Calculated properties

compound; symmetry; system; functional; result
MoNi₃Si₅; P3m1; -; r²SCAN+rVV10; electronic DOS in a window of about ±0.2 eV centered on the Fermi energy 0.345 states/eV per atom
1T-niobium(IV) selenide; P3̄m1; -; vdW-DF3-opt2; "electronic DOS in a window of about ±0.2 eV centered on the Fermi energy 0.579 states/eV per atom; ⟨v_F⟩ 4.822 10⁵ m/s; modulus of rigidity (Hill average) 31.95 GPa; Hill-averaged Young's modulus 77.54 GPa; C11 140.5 GPa; C12 28.18 GPa"
ZrPt2Si2; I4/mmm; -; r²SCAN; electronic DOS in a window of about ±0.2 eV centered on the Fermi energy 0.614 states/eV per atom
P₄SeO₇; P1̄; at 8 GPa; HSE06+D3(BJ); computed band gap 3.87 eV
TiZrCN; R3m; -0.8% uniaxial strain along [1-100]; PBEsol+DMFT; "largest screened d-shell local moment in the paramagnetic phase 0.048 Bohr magnetons; maximum instantaneous local moment of a d shell 1.471 Bohr magnetons; quasiparticle mass renormalization 1.077"
Ga8P4As3Sb; P3m1; -; PET-OMAD-S (machine-learned potential); formation enthalpy -0.30 eV atom⁻¹
Pd2BiTe; P-6m2; +1.2% uniaxial strain along [1-100]; r²SCAN; "cell length a 4.278 angstrom; lattice parameter c 5.674 angstrom; ρ_calc 10.25 g/cm³; nearest-neighbor distance averaged over all atoms 2.830 angstrom; shortest Te–neighbor distance in the first coordination shell 2.832 angstrom; maximum distance from Te to its first-shell neighbors 2.841 angstrom"
NiAs-type scandium monotelluride; P6₃/mmc; +1.5% shear strain between [1-100] and [11-20]; MS0; "electronic DOS in a window of about ±0.2 eV centered on the Fermi energy 0.720 states/eV per atom; E_strained − E_unstrained 0.532 meV per atom; shearing stress 0.429 GPa"